DFT results

At the r²SCAN+D3(BJ) level, orthorhombic TiCl2 (titanium(II) chloride) (Fmm2, orthorhombic) (+0.5% equibiaxial strain in (010)) (remark: doubtful) shows an orientationally averaged effective hole mass (harmonic average) of 1.322 m_0.

At the LDA level, trigonal AgLi2F3 (P-3m1, trigonal) (under 6 GPa) shows an electron band mass of 1.09 m_0.

At the r2SCAN level, orthorhombic AlIn7N8 (Amm2, orthorhombic) (remark: doubtful: the gap is so narrow that the bands may be inverted) shows an electron band mass of 0.04 m_0.

At the HSE06 level, tetragonal ZnCd2S2Se (I4mm, tetragonal) shows a computed electronic band gap of 0.6 eV.

According to MACE-MPA-0 (machine-learned potential), rhombohedral AlIn2Sc2N5 (R3m, rhombohedral) (ordering with R3m symmetry, 25% of pairs unlike) has an energy measured from that of the R-3m ordering with an unlike-pair fraction of 0% of 8.075 meV/atom.

At the HSE06 level, cubic NbGaBa2O6 (Fm-3m, cubic) shows a formation energy from the elements of -2.8 eV per atom.

At the r²SCAN+D3(BJ) level, triclinic C3H7PO2 (P-1, triclinic) (under 1 GPa) shows a volume per atom of 9 A^3/atom.

According to PBEsol, tetragonal FeCuCaP2 (I-4m2, tetragonal) (remark: not the ground state) has a transverse sound velocity v_t of the polycrystalline aggregate of 3.864 km/s and a θ_D from the mean sound velocity of 522.3 K.

According to PBEsol, trigonal SnPbMgSe3 (P3m1, trigonal) (remark: doubtful: the gap is so narrow that the bands may be crossed or inverted) has a computed electronic band gap of 0.0 eV.

At the r2SCAN level, cubic AuRuSc2 (Pm-3m, cubic) shows a DOS within ~0.4 eV of E_F of 0.502 states/eV per atom.

At the DSH level, CBr2Se4 (Pna21) (+1.5% uniaxial strain along [010]) shows a computed minimum direct band gap of 3.157 eV.

At the HLE17 level, hexagonal Ni5Pd (P-62m, hexagonal) shows a computed electronic band gap of 0.0 eV.

At the MS-B86bl level, hexagonal Sr3Ca3As4Bi2 (P-62m, hexagonal) shows a volume per atom of 33 A^3/atom.

According to r2SCAN, tetragonal HgLiRbTe2 (I-4m2, tetragonal) (in the CsLiHgTe2 lattice) has an elastic stiffness c33 of 24.97 GPa, an elastic stiffness c44 of 4.46 GPa, a Poisson's ratio from the Hill-averaged bulk and shear moduli of 0.280, a polycrystalline longitudinal elastic wave velocity v_l of 2.191 km/s, a transverse sound velocity v_t of the polycrystalline aggregate of 1.211 km/s and a θ_D from the mean sound velocity of 123.6 K.

At the vdW-DF3-opt1 level, tetragonal TiW6Ta (P4/mmm, tetragonal) shows a DOS within ~0.2 eV of E_F of 0.541 states/eV per atom.

At the PBEsol level, monoclinic AlNiLa (C2/m, monoclinic) (+2.25% shear, axes [010] and [100]) shows a DOS within ~0.2 eV of E_F of 0.494 states/eV per atom, an E(ε) − E(0) of 1.762 meV/atom and a shear stress of 1.245 GPa.